Calculated properties

According to DFT-r2SCAN, Co14Ni (P42/mnm) has a largest atomic magnetic moment of 2.04 μB, a J_s of 1.91 T, an absolute DOS spin polarization at E_F of 77 % and an energy change from FM to the most stable non-FM ordering of 126 meV per magnetic atom. According to DFT-r2SCAN, FeB-type YPt (Pnma) has a magnetic moment per atom of 0.0 μB/atom. At the r2SCAN+U level, NbMoO4 (Cmmm) shows a D_calc of 5.85 g/cm³ and an energy relative to competing phases of 15 meV atom⁻¹. At the DFT-r2SCAN level, the (100) surface of LaPd3Sb2 (C2/m) shows a surface energy per unit area of 0.9 J/m^2. According to DFT-r2SCAN, the (10-10) surface of La3Pd4 (R-3) has an E_vac − E_F of 2.8 eV. According to DFT-HSE06, zircon-type TaBO4 has a high-frequency dielectric constant ε_∞ of 4.47, a lowest optical phonon frequency at Γ of 169 cm-1 and a maximum phonon frequency ω_max at Γ (with NAC) of 1195 cm-1. At the DFT-r2SCAN level, CuW23N48 (C222) shows an average volume per atom of 21 Å^3/atom. At the DFT-r2SCAN level, Mn3Ga (I4/mmm) shows a heat of formation of -0.2 eV per atom. At the DFT-r2SCAN level, the (101) surface of ScRhAl (Pnma) shows an E_vac − E_F of 3.7 eV. According to r2SCAN+rVV10, Cs2Sb3Te6 (C2/m) has a D_calc of 5.23 g/cm³, an energy relative to competing phases of 48 meV atom⁻¹, a crystal binding energy relative to isolated atoms of 2.73 eV per atom and a DOS(E_F) of 0.49 per eV per atom. At the DD-RSH-CAM level, wurtzite AlN shows a calculated DD-RSH-CAM direct–fundamental gap difference E_g,dir − E_g of 0.00 eV. At the DFT-r2SCAN level, the (111) surface of Co3Be5 (Cmmm) (no spin) shows a surface energy per unit area of 3.0 J/m^2. At the DFT-r2SCAN level, WSi31 (Cm) shows an average volume per atom of 20 Å^3/atom. At the DFT-HSE06 level, Ti2GeO6 (Ibam) shows an average volume per atom of 20 Å^3/atom. According to DFT-HSE06, orthorhombic CaZrO3 (Pnma) has a calculated band gap E_g of 5.7 eV. According to DFT-HSE06, NdZnSbO (P4/nmm) (remark: 4f moments left out) has a magnetic moment per atom of 0.0 μB/atom.